Crystal	Symmetry	Case	Method	Remark	Result	lab value
L12 NbCo3	Pm-3m	(111) surface, 4.1 Å film	GGA-PBEsol	-	density of states within about 0.2 eV of the Fermi level 1.947 states/eV per atom	-
rocksalt zinc monoxide	-	(001) face, 8.5 Å thick	LDA (VWN)	-	calculated smallest direct gap 2.238 eV	bulk ZnO (P63mc): band gap = 3.2 eV (bulk)
CuBiSCl2	Cmcm	(100) face, 8.0 Å thick	PET-MAD-S 1.6 (machine-learned potential)	-	surface energy 0.29 J/m²	-
SrAl4	I4/mmm	(100) surface, 6.6 Å film	r2SCAN+D4	doubtful: it includes the strain energy of another functional's geometry	surface energy 1.00 J/m²	-
InGaSSe	R3m	sheet, 4 layers	HSE06@PBE	-	calculated band gap 1.16 eV	-
BiSbTe3	R-3m	two-dimensional structure, 3L	r2SCAN+D4	doubtful	electron affinity 4.34 eV	-
α-titanium nitride bromide	-	two-dimensional structure, 1 monolayer	vdW-DF-C09	-	electron affinity 5.52 eV	-
CdCl2-type cobalt dichloride	-	two-dimensional structure, 1 monolayer	r2SCAN+rVV10	-	magnetic moment 1.00 μB per atom	-